Calculated properties

Crystal  Space group  Case  Method  Computed widest band gap in the vicinity of the Fermi level [eV]  Computed HOMO-LUMO gap [eV]  Total spin moment m_s of the cell [μB]  Highest spin magnetic moment among all atomic sites [μB]
orthorhombic YSeF  Pnma  substitutional phosphorus on the selenium site (P_{Se}), 1 out of 8  HSE  1.957  0.603  0.999  0.336